Simulation summary

crystal	space group	case	method	energy of the lowest unoccupied d state above the CBM (G0W0 from r2SCAN+U) [eV]
Cu3FeRh4O9	P-6m2	start: r²SCAN+U	spin-polarised G₀W₀@r²SCAN+U	0.00